Computed values

| crystal | space group | case | method | remark | result |
|---|---|---|---|---|---|
| isolated Rh adatom on the bare InAs(110) surface | - | - | transition-state theory on PBEsol with r²SCAN+rVV10's prefactor | the same calculation in r2SCAN+rVV10 missed its lab check on barriers; the adatom is metastable, as it's lower once it enters or rearranges the surface; it lies within the top layers, so is no ordinary adatom | hopping rate per path in the second easiest direction at 25 °C 8.1e-20 s⁻¹; hopping rate per path in the second easiest direction at 100 °C 1.6e-13 s⁻¹; hopping rate per path in the second easiest direction at 250 °C 2.3e-06 s⁻¹; hopping rate per path in the second easiest direction at 400 °C 0.022 s⁻¹ |
| a-SiCN:H with 39 at.% H (modeled as Si36N22C28H54) | - | reaction Si-N + H2S → Si-SH + H-N of one molecule with one Si-N bond, one typical scissile bond of 1.81 Å, first coordination shell of the attacked Si: 1 H, 1 N, 2 C, of the leaving N: 3 Si at 109° and 123° from the bond | transition-state theory on r²SCAN+rVV10 | not checked against measurements; the glass is a bond-switching model; may be several orders of magnitude too high; no tunnelling or back reaction | lg k at 25 °C (rate constant k in s⁻¹, reactant molecule already beside the bond) -7.2 |
| MoSi2 | I4/mmm | C11b structure, under a constant hydrostatic pressure of 4 GPa, in tension along [001], other stresses relaxed, stress and strain counted from the hydrostatic state | r2SCAN | past the first instability in r2SCAN | smallest Christoffel matrix eigenvalue ρv² over all directions at 12.5% tensile strain 79.3 GPa; smallest Christoffel matrix eigenvalue ρv² over all directions at 15% tensile strain 52.7 GPa |
| monoclinic Ga2O3 | - | silicon replacing gallium, q = +1 defects at 1x10^20 cm^-3 on fourfold (tetrahedral) Ga sites, ignoring scattering from mobile carriers | HSE06 (partly with r²SCAN force constants) + T-matrix and Boltzmann transport | the same calculation in r2SCAN missed its lab check on dopants that give free carriers; the longest shear waves are probably too slow | mean phonon-defect scattering rate τ⁻¹ at 1 THz from the mass perturbation V_M alone 0.027 ns⁻¹ |
| isolated neutral Cu–Ga diatomic system | - | lowest-energy electronic solution found, head-on encounter, energy as E_CM | scalar-relativistic MP2 | not checked against measurements; less sure, as one determinant describes the pair poorly | closest-approach distance at 100 eV 0.996 Å; closest-approach distance at 300 eV 0.779 Å |
| an adlayer of CH on Ir(211) | - | 1.09 nm² cell | rev-vdW-DF2 | - | average formation energy per adsorbate with respect to CH4 and H2 gases, 12.8 adsorbates/nm² 1.02 eV; average formation energy per adsorbate with respect to CH4 and H2 gases, 14.6 adsorbates/nm² 1.23 eV; average formation energy per adsorbate with respect to CH4 and H2 gases, 16.4 adsorbates/nm² 1.39 eV |
| WO2I2* dissociation to WOI2* + O* at the (110) surface of tungsten | - | - | harmonic transition-state theory on r²SCAN+rVV10//rev-vdW-DF2 | the same calculation in rev-vdW-DF2 missed its lab check on barriers | log₁₀ of the forward rate constant k_f (s⁻¹) at 200 °C 6.6; log₁₀ of the forward rate constant k_f (s⁻¹) at 300 °C 7.7; log₁₀ of the forward rate constant k_f (s⁻¹) at 400 °C 8.5; log10 of the reverse reaction rate per site in s⁻¹ at unit coverages and 300 °C 3.7; reactive sticking coefficient at 300 °C (log10) 0.0 |
| fluorinated α-Al2O3(0001), θ(F) = 10.2 nm⁻² | - | reaction Al* + F* + HCOOH(g) → Al(HCOO)* + HF(g) at a top Al atom (originally bonded to 3 F and 3 O), restructured surface, 1.37 nm² supercell | RPBE//r²SCAN+rVV10 | not checked against measurements; the starting site has a lower form; the surface has many rebuilt forms, and lower ones may exist | reaction energy for uptake of the ligand -0.24 eV |
| vacant Hf site on the Al/Hf-terminated (001) facet of HfAl (structure type CrB) | - | bulk-terminated surface | RPBE + transition-state theory with r²SCAN vibrations | the same calculation in r2SCAN missed its lab check on pure metals' adatoms; its lowest form is Al vacancy plus Al on Hf's site; this ideal face wouldn't be stable in equilibrium | log10 of the [100]-direction defect diffusion coefficient in cm²/s at 300 °C -14.8; log10(δD_s / cm³ s⁻¹) at 100 °C along [100], stoichiometric crystal -38.8; log10(δD_s / cm³ s⁻¹) at 300 °C along [100], stoichiometric crystal -28.3; log10(δD_s / cm³ s⁻¹) at 400 °C along [100], stoichiometric crystal -25.4 |
| 4H-SiC | - | sodium replacing silicon, 4H, Si(k) site, neutral charge state, 3 unpaired electrons | r2SCAN | - | on-site spring constant k_min of sodium in the most compliant direction 7.0 eV/Å²; intermediate principal value of the onsite force-constant tensor Φ_ii of the sodium atom 8.4 eV/Å²; on-site IFC of Na (stiffest axis) 8.5 eV/Å² |
| elementary step CH2* + O* → CH* + OH* on Ru(10-11) | - | - | harmonic transition-state theory on RPBE//rev-vdW-DF2 | - | log10 k_fwd (s⁻¹ per site, unit coverages) at 200 °C 2.4; log10 k_fwd (s⁻¹ per site, unit coverages) at 300 °C 4.3; log10 k_fwd (s⁻¹ per site, unit coverages) at 400 °C 5.6; log10 of the reverse reaction rate per site in s⁻¹ at unit coverages and 300 °C 2.3 |
| gas-phase ZrCl3(NH2) fragmentation yielding ZrCl3 and NH2 | - | - | ωB97M-V//ωB97X-D3(BJ) | not checked against measurements | bond dissociation energy at 0 K 4.23 eV |
| α-AlF3(01-12) with an added AlF3 monomer | - | ligand transfer F* + SiBr4 → Br* + SiFBr3, which hands Br to the added Al atom (originally bonded to 5 F), cell area 1.92 nm² | RPBE//r²SCAN+rVV10 | r2SCAN+rVV10 missed its lab check on barriers; a higher saddle may lie on the way; a lower path may exist; the barrier may be largely the molecule's release from another site | activation energy E_a, referenced to the adsorbed state 1.01 eV; relative energy of the transition state, with the separated reactants as zero 1.34 eV; reverse reaction barrier with the products still adsorbed 0.84 eV; highest overall barrier between any state and a later state, with the desorption step counted 1.34 eV |
| Sr-doped m-ZrO2 (P21/c), 6.25 cat% Sr, with 3.12% compensating O vacancies | - | on a (001) polar-phase template at -2% epitaxial strain, in its own energetically favored orientation, one Zr30Sr2O62 quasirandom configuration | r²SCAN+rVV10 | - | mass density ρ 5.855 g cm⁻³; effective polar phonon wavenumber 338 cm⁻¹ |
| a-InZnO (In:Zn = 1:3) | - | O atom (bonded to 2 In and 2 Zn; 3.17 Å from the defect) at an O vacancy holding two H (charge 0; as two H on metals; the missing O was bonded to 1 In and 3 Zn; nearest metals Zn at 2.1 Å, Zn at 2.1 Å, Zn at 2.3 Å, In at 2.3 Å and Zn at 3.2 Å) | HSE06 on r²SCAN geometries | such values missed their lab check; a learned potential made the glass | ¹⁷O C_Q 1.83 MHz |
| 4H polytype of SiC (P6₃mc) in which aluminum occupies 0.781% of the silicon sites (3.8×10²⁰ dopants per cm³) | - | uncharged dopants in a regular array, each on a hexagonal site next to 4 carbon atoms, r2SCAN lattice as before doping, 3m symmetry at the dopant, SOC ignored | TASK on r²SCAN geometries | not checked against measurements; another form is close in energy, and other methods may prefer it | band velocity at E_F normalised to the undoped value after correction for band folding by the dopant array 0.96; unfolded spectral weight at the Fermi wave vector k_F 72 %; aluminum admixture in the band at the Fermi energy 1.7 %; percentage contribution of the replaced atom to the undoped band at the Fermi level 0.2 % |
| Mo(NH3)Cl2* → MoCl2* + NH3* on the Mo/N-terminated β-Mo2N(001) surface | - | - | r²SCAN+rVV10//rev-vdW-DF2 | the same calculation in rev-vdW-DF2 missed its lab check | barrier height from the adsorbed reactant to the transition state 0.94 eV |
| monoclinic (P21/c) ZrO2 with In on 6.25% of the cation sites and Nb on 6.25% of the cation sites | - | stress-free, one quasi-random Zr28In2Nb2O64 cell | r²SCAN+rVV10 | not checked against measurements | B_VRH 164 GPa; G_VRH 89 GPa |
| appearance of Br⁺ from gaseous WClBr2 under electron impact (co-products: WClBr + 2 e⁻) | - | - | PBE0-D3(BJ)//ωB97X-D3(BJ) | not checked against measurements; a ground state's spin is unsure | thermochemical threshold at 0 K 15.57 eV |
| the first transition state in the aqueous cleavage of the Si-O bond of Si(OSiH3)(CH3)2-OSiH3 (a cluster model of a low-k organosilicate) by acid hydrolysis with H3O⁺ | - | 3 further explicit waters, etchant at 1 mol/L, associative path; at this point: Si-O forms and H transfer | ωB97M-V/SMD//B3LYP-D4 | - | WBI of the Si–O bond to the leaving group 0.47; IAO-derived charge of the silicon center 1.67 e; IAO charge on the leaving O -0.87 e; Wiberg bond index of the forming Si–O bond 0.22 |
| surface-bound CCHCHCHC on aluminum-terminated Al3Ti(110) | - | - | RPBE//rev-vdW-DF2 | the same calculation in rev-vdW-DF2 missed its lab check | E_form using CH4 gas and H2 gas as references 7.89 eV |
| amorphous InGaZnO4 | - | O atom (bonded to 1 In and 3 Zn; 3.30 Å from the defect) at an O vacancy holding one H (charge +1; as H on metal; the missing O was bonded to 1 In and 3 Zn; nearest metals Zn at 1.9 Å, Zn at 2.0 Å, In at 2.0 Å, Zn at 2.8 Å and Zn at 3.3 Å) | r2SCAN | such values missed their lab check; a learned potential made the glass; includes a lasting rearrangement of the glass; the sign means little, as η is near 1 | ¹⁷O C_Q 2.41 MHz; electric field gradient asymmetry parameter 0.98 |
| NiAl | No. 221 | Ar bound to the Ni vacancy, Ar with 8 Al and 6 Ni neighbors | r2SCAN | not checked against measurements; the small cell strains the interstitial, raising its energy | vacancy trapping energy of interstitial argon neglecting zero-point energy (positive when trapping is favorable) 4.35 eV; interstitial Ar–vacancy binding energy including zero-point energy (positive = attractive) 4.37 eV |
| electron-attachment-induced CO loss from gas-phase Rh(CO)2 giving Rh(CO)⁻ | - | - | CCSD(T)//ωB97X-D3(BJ) | not checked against measurements | thermochemical threshold at 0 K 0.02 eV |
| amorphous In-Ga-Zn oxide (In:Ga:Zn = 4:2:3) | - | O atom (bonded to 2 In and 1 Ga; 2.82 Å from the defect) at an O vacancy (charge 0; the missing O was bonded to 3 In; nearest metals In at 1.6 Å, In at 2.0 Å, In at 2.2 Å, Ga at 3.0 Å and Zn at 3.2 Å) | r2SCAN | not checked against measurements; a learned potential made the glass; with the core hole its sign may differ | initial-state O 1s core-level binding energy shift relative to the O average in the defect-free film -0.25 eV; initial-state O 1s core-level binding energy shift relative to the same atom in the defect-free structure 0.12 eV |
| a-ZrO2 | - | one N2 molecule | r²SCAN on r²SCAN+rVV10 geometries | not checked against measurements; a learned potential made the glass; for the intact gas, which may also react with the glass; in some cells one of the path's saddles is unconfirmed, so the barrier may be too low, or a lower path may be missing | overall permeation barrier along the optimal minimum-energy path (MEP) through the glass, referenced to the isolated gas species (5-cell median) 5.19 eV; median migration energy E_m of 5 model cells (deepest site to the peak of the lowest-barrier path across the glass) 3.58 eV |
| non-crystalline In–Ga–Zn oxide with [In]:[Ga]:[Zn] = 10:1:1 | - | In atom (with a share of the trapped electrons; neighbours O at 2.07, 2.16, 2.25 and 2.55 Å; nearest metal Ga at 2.57 Å; 5.26 Å from the defect) at interstitial H (charge -1; as a hydroxyl; nearest metals In at 2.6 Å, Ga at 2.7 Å, In at 2.7 Å, In at 3.1 Å and Zn at 3.2 Å) | HSE06 on r²SCAN geometries | such values missed their lab check, which had only other elements; a learned potential made the glass; metals trap two of the electrons, and in HSE06 such forms are almost never as stable as charge +1; includes a lasting rearrangement of the glass | C_Q(¹¹⁵In) -385 MHz; electric field gradient asymmetry parameter 0.49 |
| amorphous Si3N4, surface groups: 4.3 NH2/nm² + 4.3 NH/nm² | - | reaction N-[C3H7Cl2Si]* + Ru(EtCp)2 → N-Ru(EtCp)* + [C3H7Cl2Si]EtCp (Ru(EtCp)2 = bis(ethylcyclopentadienyl)ruthenium) at a full inhibitor layer of trichloro(propyl)silane (bound by Si(nPr)Cl3 + H* → SiC3H7Cl2* + HCl; 2.6 per nm²), less one molecule per cell,, supercell area of 1.16 nm² | rev-vdW-DF2//r²SCAN+rVV10 | not checked against measurements; its edge-sharing tetrahedra may be unusually reactive; one patch of a glass that a learned potential made; the separated products may be too high; the slab has a lower form | overall reaction energy, separated reactants to separated products 3.08 eV |
| clean C54-TiSi2(001) | - | C atom (bonded to 3 H and C; one of 2 alike) of intact adsorbed ZnEt2, at a coverage of 0.64/nm² | PBEsol ΔSCF on r²SCAN+rVV10 geometries | its lab check passed, but had no case like this; the thin slab distorts; the surface is metastable, as it has a lower form | C 1s core-electron binding energy (CEBE) from E_F on a scale anchored to one measured line 284.93 eV |
| ZnCl2 on a fluorinated bixbyite In2O3(111) slab with 10.1 surface F per nm² | - | molecular adsorption, coverage 0.56 nm⁻² | r²SCAN+rVV10 | one of several forms of this termination | surface deformation energy 0.88 eV; adsorbate strain energy (distortion/interaction analysis) 0.81 eV; interaction energy of the deformed adsorbate and surface -3.82 eV; E_c^nl contribution to E_ads -0.38 eV; change in zero-point energy upon adsorption 0.03 eV; harmonic wavenumber of the highest-frequency adsorbate mode 393 cm⁻¹ |
| amorphous SiO2 with a surface OH concentration of 4.1 per nm² | - | reaction O-H* + SiMe3(NEt2) → O-SiMe2(NEt2)* + CH4 (first ligand exchange), surface supercell of 1.45 nm² | r²SCAN+rVV10 | one patch of a glass that a learned potential made | d(H–C) at the TS (bond formed) 1.26 Å; d(Si–O) at the TS (bond formed) 3.18 Å; R(O-H) in the transition-state geometry, bond broken 1.41 Å; R(Si-C) in the transition-state geometry, bond broken 2.12 Å; lower limit of the transition-state imaginary frequency 670 cm⁻¹ |
| reaction Ti(CH3CH(CH3)O)(NH2)* → Ti(CH3CH(CH3)O)* + NH2* on N/Ti-terminated TiN(100) | - | - | RPBE//rev-vdW-DF2 | - | barrier height from the adsorbed reactant to the transition state 2.11 eV |